When cubic perovskite RbHgF3 is calculated with r²SCAN, the E_form is -2.16 eV/atom.
We ran r²SCAN on rhombohedral cesium germanium triiodide and found that its E_form is -0.94 eV/atom.
When monoclinic K2CoPdF6 (P21/c, monoclinic) is calculated with r²SCAN+U, the E_form is -2.41 eV/atom.
When cubic elpasolite Cs2NaEuF6 is calculated with r²SCAN, the E_form is -3.39 eV/atom.
We ran r²SCAN on orthorhombic KCu2As4 (Fddd, orthorhombic) and found that its E_form is -0.22 eV/atom.
When Rb2PdI5 (P4/mmm) is calculated with r²SCAN+rVV10, the E_form is -0.95 eV/atom.
When hexagonal thulium oxyselenide (P63/mmc, hexagonal) is calculated with r²SCAN, the E_form is -3.48 eV/atom.
When cubic K3CdTl12 (Fm-3, cubic) is calculated with r²SCAN+rVV10, the E_form is -0.03 eV/atom.